crystal & symmetry & case & experiment & method & remark & E_vac − EF [eV] \\
\hline
HfTi2C2N & P3m1 & (11-20) surface, 6.2 Å film & - & HSE06 & - & 3.19 \\
tetragonal ScPd7Ge2(100) & I4/mmm & 8.0 Å film & - & r²SCAN & - & 4.56 \\
CaMg5Sn6 & - & (010) thin film, about 14 Å thick ({110} on the underlying tetragonal axes), with Ag for the outermost Mg & - & WC & doubtful & 4.34 \\
D019 Ni3Sn(10-10) & - & 9.1 Å film & - & WC & - & 4.39 \\
α-USi2(100) & - & 3.8 Å film & USi2 (phase not stated): work function 3 eV (thermionic emission) & HSE06 & - & 3.23 \\
α-VIr(100) & Cmmm & 11.5 Å film & - & r²SCAN+SOC & - & 4.63 \\
monoclinic BaCu4P2(110) & C2/m & 3.8 Å film & - & LDA & - & 4.11 \\
tetragonal CaYS2(110) & P4/mmm & 8.3 Å film & - & LDA & doubtful & 2.54 \\
tetragonal GeTe(110) & P4/m & 13.8 Å film & GeTe (R3m): work function 4.8 eV (2e+20 carriers per cm³, p-type, from Al-Al2O3-GeTe junction, tunnelling) & r²SCAN & - & 4.49 \\
monoclinic Ti6CoCu5(001) & C2/m & 18.9 Å film & - & PBEsol & - & 4.03 \\
orthorhombic ordered W0.2Mo0.8Ge2(001) & Fmmm & 11.7 Å film & - & r²SCAN & - & 4.26 \\
ilmenite-type CoTiO3(0001) & - & 9.2 Å film & - & PBEsol & - & 4.83 \\
hexagonal MnS2 & P63mc & 2D slab, 2 layers & - & rev-vdW-DF2 & - & 5.93 \\
YScRhPt & P4mm & (110) surface, 9.4 Å film & - & HSE06 & - & 3.65 \\
tetragonal SrVCoP2(100) & I-4m2 & 7.6 Å film & - & PBEsol & - & 3.86 \\
TiNi4 & I4/m & (110) surface, 4.0 Å film & - & MS1 & - & 4.47 \\
RuNi & P3m1 & (11-20) surface, 5.3 Å film & - & HISS & doubtful & 4.15 \\
cubic ordered W0.5Mo0.5(111) & Fd-3m & 10.9 Å film & - & TM & - & 4.19 \\
monoclinic Ni3Sn2Sb2(010) & Cm & 8.1 Å film & - & PBEsol & - & 4.57 \\
Y8Al & I4/mmm & (110) surface, 14.8 Å film & - & PBEsol & - & 3.06 \\
Pd7In & I4/mmm & (100) surface, 5.9 Å film & - & HSE06 & - & 4.89 \\
TiNb3Ga2 & - & (010) film, about 13 Å thick (on the ordered crystal's own axes), with Zn for the outermost Ga & - & PBEsol & - & 3.93 \\
rhombohedral Y3Se2(10-11) & R-3c & 5.7 Å film & - & r²SCAN+D3(BJ)-ATM & - & 2.96 \\
ScRu2Bi & - & (110) thin film, about 9 Å thick, with Fe for the outermost Ru & - & HSE06 & - & 3.61 \\